At the rigid-ion Morse (force field) level, rhombohedral Ba2Zr2Ti3O12 (space group R-3, no. 148) (uniaxial strain ε = +1.5% along [11-20]) shows an E(ε) − E(0) of 1.237 meV/atom and a longitudinal stress in uniaxial tension (+) or compression (−) of 1.903 GPa.

At the PET-OMat-S (machine-learned potential) level, monoclinic Hf3VAlSi3 (space group Pm, no. 6) (uniaxial strain ε = +3.6% along [010]) shows an E(ε) − E(0) of 11.27 meV/atom and a longitudinal stress in uniaxial tension (+) or compression (−) of 5.858 GPa.

At the PET-OMAD-S (machine-learned potential) level, InGa4P3As2 (space group R3m) (+1% uniaxial strain along [0001]) shows an E(ε) − E(0) of 0.885 meV/atom and a longitudinal stress in uniaxial tension (+) or compression (−) of 1.250 GPa.

According to PBE+D3(BJ), monoclinic BiSbSeTe2 (space group Cm, no. 8) (-2.4% axial strain along [100] at fixed cross-section) has an E(ε) − E(0) of 2.901 meV/atom and a longitudinal stress in uniaxial tension (+) or compression (−) of -1.324 GPa.

According to PBEsol+D3, a freestanding sheet of BiCl3 (both in-plane lattice constants changed by -2.4%) has an E(ε) − E(0) of 4.995 meV/atom and an average in-plane stress σ_2D (+ tensile, − compressive) of -0.408 N/m.

According to CHGNet 0.3.0 (machine-learned potential), MnFeNi2 (space group I-4m2) (+3.6% biaxial strain in the (001) plane, other dimensions held) (remark: not the ground state) has an E(ε) − E(0) of 18.66 meV/atom and an average in-plane stress (σ_xx + σ_yy)/2 (tensile > 0) of 6.852 GPa.

At the PBE level, a sheet of SnS2 (+3% biaxial strain in its plane) shows an E(ε) − E(0) of 17.46 meV/atom and an average in-plane stress σ_2D (+ tensile, − compressive) of 2.241 N/m.

According to r²SCAN, monoclinic Zn2SiGeP4 (space group Pc, no. 7) ((010) biaxial strain, ε_∥ = +3.6%, ε_⊥ = 0) has an E(ε) − E(0) of 31.81 meV/atom and an average in-plane stress (σ_xx + σ_yy)/2 (tensile > 0) of 6.736 GPa.

At the r²SCAN level, trigonal Al3SbAs2 (space group P3m1, no. 156) (applied [11-20]–[1-100] shear of +6.75%) shows an E(ε) − E(0) of 15.38 meV/atom and a shear stress σ_s of 2.917 GPa.

At the PET-OMAD-S (machine-learned potential) level, orthorhombic BaCuF4 (space group Cmc21, no. 36) (uniaxial strain ε = -2% along [001]) shows an E(ε) − E(0) of 1.077 meV/atom and a longitudinal stress in uniaxial tension (+) or compression (−) of -1.258 GPa.

At the EAM (force field) level, orthorhombic Fe2PtNi5 (space group Pmmm, no. 47) (under biaxial strain of -3% in the (001) plane) shows an E(ε) − E(0) of 11.09 meV/atom and an average in-plane stress (σ_xx + σ_yy)/2 (tensile > 0) of -5.727 GPa.

According to SevenNet-l3i5 (machine-learned potential), cubic Ba2HfZrO6 (space group Fm-3m, no. 225) ((001) biaxial strain, ε_∥ = -3%, ε_⊥ = 0) has an E(ε) − E(0) of 35.45 meV/atom and an average in-plane stress (σ_xx + σ_yy)/2 (tensile > 0) of -13.57 GPa.

At the PET-MAD-S 1.6 (machine-learned potential) level, galena (PbS) (+3.6% axial strain along [111] at fixed cross-section) shows an E(ε) − E(0) of 8.283 meV/atom and a longitudinal stress in uniaxial tension (+) or compression (−) of 2.718 GPa.

At the Tersoff (force field) level, rhombohedral Ge5Si9 (space group R3m, no. 160) (uniaxial strain ε = -0.75% along [0001]) shows an E(ε) − E(0) of 0.603 meV/atom and a longitudinal stress in uniaxial tension (+) or compression (−) of -1.234 GPa.

According to MACE-MPA-0 (machine-learned potential), tetragonal ScGe2NbO8 (space group I-4, no. 82) (uniaxial strain ε = +1% along [001]) has an E(ε) − E(0) of 0.574 meV/atom and a longitudinal stress in uniaxial tension (+) or compression (−) of 1.772 GPa.

According to LDA, trigonal Hf2Zr2S3Se5 (space group P3m1, no. 156) (under biaxial strain of +3% in the (0001) plane) has an E(ε) − E(0) of 18.95 meV/atom and an average in-plane stress (σ_xx + σ_yy)/2 (tensile > 0) of 4.223 GPa.

According to LDA, monoclinic InTaS2Se2 (space group Pm, no. 6) ((100) biaxial strain, ε_∥ = +1%, ε_⊥ = 0) has an E(ε) − E(0) of 1.290 meV/atom and an average in-plane stress (σ_xx + σ_yy)/2 (tensile > 0) of 0.976 GPa.

According to PET-OMAD-S (machine-learned potential), trigonal AgCuAl (space group P3m1, no. 156) (uniaxial strain ε = -1.2% along [0001]) has an E(ε) − E(0) of 1.168 meV/atom and a longitudinal stress in uniaxial tension (+) or compression (−) of -2.114 GPa.

At the SevenNet-0 (machine-learned potential) level, monoclinic CSi9 (space group Cm, no. 8) (uniaxial strain ε = -3.6% along [001]) shows an E(ε) − E(0) of 9.118 meV/atom and a longitudinal stress in uniaxial tension (+) or compression (−) of -4.431 GPa.

According to PET-OMAD-S (machine-learned potential), monoclinic Y6InAlN8 (space group C2/m, no. 12) (uniaxial strain ε = -0.75% along [100]) has an E(ε) − E(0) of 0.650 meV/atom and a longitudinal stress in uniaxial tension (+) or compression (−) of -2.091 GPa.

According to rigid-ion Morse (force field), orthorhombic Ba3Ti2SnO9 (space group Cmmm, no. 65) (uniaxial strain ε = +1.2% along [100]) has an E(ε) − E(0) of 1.404 meV/atom and a longitudinal stress in uniaxial tension (+) or compression (−) of 2.806 GPa.

According to r2SCAN+rVV10, Ge2OF2 (space group C2/m) (-0.5% biaxial strain in the (001) plane) has an E(ε) − E(0) of 0.298 meV/atom and an average in-plane stress (σ_xx + σ_yy)/2 (tensile > 0) of -0.175 GPa.

According to SevenNet-l3i5 (machine-learned potential), a freestanding sheet of In2Te3 (both in-plane lattice constants changed by +1%) has an E(ε) − E(0) of 1.057 meV/atom and an average in-plane stress σ_2D (+ tensile, − compressive) of 0.522 N/m.

At the PBEsol level, WMoO6 (space group P4mm) (-2.4% biaxial strain in the (001) plane) shows an E(ε) − E(0) of 21.18 meV/atom and an average in-plane stress (σ_xx + σ_yy)/2 (tensile > 0) of -9.598 GPa.